| Formula | Functional | Result |
|---|---|---|
| O2 on a monolayer of Zn on Co(0001) at +2.6% strain, bare | PET-MAD (a learned potential) | O2 dissociation energy barrier ΔE‡ 0.00 eV; E_ads(O2, dissociative) -5.19 eV |
| O2 on W(110), with oxygen at 1/2 ML | r2SCAN (VASP) | O2 dissociation energy barrier ΔE‡ 0.00 eV; E_ads(O2, dissociative) -7.48 eV; work function of the surface without the incoming O2 5.22 eV |
| O2 on a monolayer of Os on W(110) at -3% strain, with oxygen at 3/4 ML | PET-MAD (a learned potential) | O2 dissociation energy barrier ΔE‡ 0.00 eV; E_ads(O2, dissociative) -5.01 eV |
| O2/Pt(111) system at 1/2 ML O precoverage | PET-MAD (a learned potential, free layers: 2, layers: 4) | O2 dissociation energy barrier ΔE‡ 0.00 eV; E_ads(O2, dissociative) -1.02 eV |
| O2/Ru(0001) system at 1/2 ML O precoverage | PET-MAD (a learned potential) | O2 dissociation energy barrier ΔE‡ 0.00 eV; E_ads(O2, dissociative) -5.20 eV |
| O2/Os(0001) system at 3/4 ML O precoverage | BEEF-vdW (Quantum ESPRESSO) | O2 dissociation energy barrier ΔE‡ 0.67 eV; E_ads(O2, dissociative) -2.33 eV; work function of the surface without the incoming O2 6.36 eV |
| O2 on a monolayer of Re on Ir(111) at -3% strain, with oxygen at 1/2 ML | PET-MAD (a learned potential) | O2 dissociation energy barrier ΔE‡ 0.00 eV; E_ads(O2, dissociative) -7.35 eV |
| O2 on a one-atom-thick Zn overlayer on Os(0001) (strained by -4%, no coadsorbates) | r2SCAN (our DFT code) | O2 dissociation energy barrier ΔE‡ 0.096 eV; E_ads(O2, dissociative) -3.91 eV; work function of the surface without the incoming O2 4.55 eV |